Computed values

Calculations on a (0 0 1)-oriented surface of beta-FeB (Pnma, #62) (thickness t = 7.9 Å) with LDA yield a net spin moment of 0.75 μB/atom. Calculations on Mn6Fe6Ga2AsP (I-42m) with PBEsol yield a net spin moment of 1.47 μB/atom. Calculations on Mn<sub>3</sub>Mg<sub>2</sub>O<sub>8</sub> (C2/m, #12) with PBEsol yield a net spin moment of 0.69 μB/atom. Calculations on a (1 1 0)-oriented surface of SnZnCo<sub>2</sub> (P4/mmm, #123) (thickness t = 4.3 Å) with PBE yield a net spin moment of 0.64 μB/atom.